Calculated properties

transition-state theory on RPBE//r²SCAN+rVV10 gives the reaction O-H* + O-SiMe(OMe)2* → (O)2SiMe(OMe)* + MeOH (later ligand exchange; following O-H* + SiMe(OMe)3 → O-SiMe(OMe)2* + MeOH; the grafted Si is bonded to one O of the surface) on a-SiO₂ (4.1 OH/nm²) (computational cell spanning 1.45 nm^2) (remark: r2SCAN+rVV10 missed its lab check on barriers; one patch of a glass that a learned potential made) a decimal log of the per-second rate constant for surmounting the reaction barrier at 100 °C of -6.9, a decimal log of the per-second rate constant for surmounting the reaction barrier at 200 °C of -3.0, a decimal log of the per-second rate constant for surmounting the reaction barrier at 300 °C of -0.5 and a decimal log of the per-second rate constant for surmounting the reaction barrier at 400 °C of 1.2.
transition-state theory on rev-vdW-DF2//r²SCAN+rVV10 gives the reaction N-H* + Sn(iPr)(NMe2)3 → N-Sn(iPr)(NMe2)2* + HNMe2 (first ligand exchange) on β-Si3N4(0001) with 6.0 NH2 and 6.0 NH per nm² (1.50 nm² cell) (remark: r2SCAN+rVV10 missed its lab check on barriers) a log10 of the rate constant (s⁻¹) for reaction from the adsorbed state at 100 °C of -1.1, a log10 of the rate constant (s⁻¹) for reaction from the adsorbed state at 200 °C of 1.8, a log10 of the rate constant (s⁻¹) for reaction from the adsorbed state at 300 °C of 3.7 and a log10 of the rate constant (s⁻¹) for reaction from the adsorbed state at 400 °C of 5.0.
transition-state theory on r²SCAN+rVV10 gives the reaction SiH2I2 → SiH2I* + I* (dissociative adsorption) on bare TiN(100) (1.16 nm² cell) (remark: this method missed its lab check on barriers; a barrierless path may exist; its electronic state is in doubt) a log10 of the rate constant in s⁻¹ from the adsorbed state at 100 °C of 11.0, a log10 of the rate constant in s⁻¹ from the adsorbed state at 200 °C of 11.3, a log10 of the rate constant in s⁻¹ from the adsorbed state at 300 °C of 11.4 and a log10 of the rate constant in s⁻¹ from the adsorbed state at 400 °C of 11.5.
transition-state theory on r²SCAN+rVV10 predicts that the reaction Ge-H* + MgCp2 → Ge-Mg(C5H5)* + CpH (ligand exchange on a hydrogen-ended surface) on H-terminated Ge(100)-(2×1) with one H per dimer atom (1.28 nm² simulation cell) (remark: not checked against measurements) has a log10 of the rate constant in s⁻¹ from the adsorbed state at 100 °C of -0.5, a log10 of the rate constant in s⁻¹ from the adsorbed state at 200 °C of 2.4, a log10 of the rate constant in s⁻¹ from the adsorbed state at 300 °C of 4.2 and a log10 of the rate constant in s⁻¹ from the adsorbed state at 400 °C of 5.5.
transition-state theory on rev-vdW-DF2//r²SCAN+rVV10 predicts that the reaction H* + H* → H2(g) (recombinative desorption) at two bonded surface atoms (Ga-H and As-H) on otherwise clean GaAs(110) at ε∥ = +3.0% (1.44 nm² simulation cell) (remark: r2SCAN+rVV10 missed its lab check on barriers; a higher saddle may lie on the way) has a log10 of k in 1/s for the activated step at a temperature of 400 °C of 3.8, a log10 of k in 1/s for the activated step at a temperature of 550 °C of 5.5 and a log10 of k in 1/s for the activated step at a temperature of 700 °C of 6.7.
transition-state theory on r²SCAN+rVV10 predicts that the etch step *NiI + *I → NiI2(g) (the Ni is an adatom, and takes I from the terrace) on Ni(111) with 1.2 I per nm² on its terrace (0.83 nm² cell) (remark: not checked against measurements; the products lie above the transition state) has a log10 of the rate constant of the barrier-crossing step at 25 °C, with k in s⁻¹ of 10.2, a log10 of the rate constant of the barrier-crossing step at 250 °C, with k in s⁻¹ of 11.2 and a log10 of the rate constant of the barrier-crossing step at 600 °C, with k in s⁻¹ of 11.7.
transition-state theory on HSE06-D3(BJ)//r²SCAN+rVV10 with a ωB97M-V cluster correction predicts that the reaction Si-H* + TaCl5 → Si-Cl* + TaHCl4 (ligand's swap with surface hydrogen) on H-terminated Si(100)-(2×1) with one H per dimer atom (computational cell spanning 1.18 nm^2) (remark: not checked against measurements) has a log10 of the rate constant (s⁻¹) for reaction from the adsorbed state at 300 °C of 3.0 and a log10 of the rate constant (s⁻¹) for reaction from the adsorbed state at 400 °C of 4.4.
transition-state theory on HSE06-D3(BJ)//r²SCAN+rVV10 gives the reaction BH* → B* + H* (decomposition of an adsorbed fragment; the group's H moves to a surface Si atom that is two bonds from its site) bridging the two atoms of one dimer (Si and Si) on otherwise clean pseudomorphic Si₀.₅Ge₀.₅(001)-2×1 on Si (−2.0% in-plane strain) (2.36 nm² simulation cell) (remark: r2SCAN+rVV10 missed its lab check on barriers; may be too high, as neighbouring dimers tilt alike at a saddle; one random arrangement of the alloy) a log10 of k in 1/s for the activated step at a temperature of 400 °C of 0.6, a log10 of k in 1/s for the activated step at a temperature of 600 °C of 3.5, a log10 of k in 1/s for the activated step at a temperature of 800 °C of 5.3 and a log10 of k in 1/s for the activated step at a temperature of 1000 °C of 6.6.
transition-state theory on HSE06-D3(BJ)//r²SCAN+rVV10 gives the reaction O-H* + GeF4 → O-GeF3* + HF (first ligand exchange) on hydroxylated α-Al2O3(0001), with 15.3 bridging OH per nm² (1.37 nm² cell) (remark: r2SCAN+rVV10 missed its lab check on barriers; the products lie above the transition state) a common logarithm of the barrier-crossing rate constant in s⁻¹, starting from an intermediate, T = 100 °C of 7.3, a common logarithm of the barrier-crossing rate constant in s⁻¹, starting from an intermediate, T = 200 °C of 8.5, a common logarithm of the barrier-crossing rate constant in s⁻¹, starting from an intermediate, T = 300 °C of 9.3 and a common logarithm of the barrier-crossing rate constant in s⁻¹, starting from an intermediate, T = 400 °C of 9.9.
transition-state theory on rev-vdW-DF2//r²SCAN+rVV10 gives the etch step *TaBr2 + *Br → TaBr3(g) (the Ta is an adatom, and takes Br from the terrace) on Ta(110) with a terrace Br coverage of 3.3 nm⁻² (in-plane supercell area: 1.23 nm2) (remark: not checked against measurements; other bonds change too; the products lie above the transition state) a log10 of the rate constant of the barrier-crossing step at 25 °C, with k in s⁻¹ of -1.3, a log10 of the rate constant of the barrier-crossing step at 250 °C, with k in s⁻¹ of 4.6 and a log10 of the rate constant of the barrier-crossing step at 600 °C, with k in s⁻¹ of 7.7.
transition-state theory on r²SCAN+rVV10 gives the reaction Mg(C5H5)2(g) + H* → MgC5H5* + C5H6(g) (exchange with a surface group; the molecule's C atom bonds to the surface group's H atom, and the rest of the molecule stays on the surface) at a surface N atom on InN(0001̄):H (θ_H = 0.75 ML, cell area 1.30 nm²) (remark: not checked against measurements; a lower path may exist; the saddle may be that of another motion) a log10 of the rate constant in s⁻¹ from the adsorbed state at 400 °C of 2.5, a log10 of the rate constant in s⁻¹ from the adsorbed state at 550 °C of 4.4 and a log10 of the rate constant in s⁻¹ from the adsorbed state at 700 °C of 5.7.
transition-state theory on rev-vdW-DF2//r²SCAN+rVV10 gives the reaction In(CH3)2* → InCH3* + CH3* (decomposition of an adsorbed fragment; the group's CH3 moves to a surface In atom that is bonded to its site, and its In atom bonds to a surface In atom that is bonded to its site) at two bonded surface atoms (In-CH3 and P-In(CH3)2) on otherwise clean InP(110) surface (1.47 nm² simulation cell) (remark: r2SCAN+rVV10 missed its lab check on barriers; the surface rearranged as it relaxed) a common logarithm of the rate constant in s⁻¹ for going from the path's initial state over the barrier at 400 °C of 8.6, a common logarithm of the rate constant in s⁻¹ for going from the path's initial state over the barrier at 550 °C of 9.4 and a common logarithm of the rate constant in s⁻¹ for going from the path's initial state over the barrier at 700 °C of 9.9.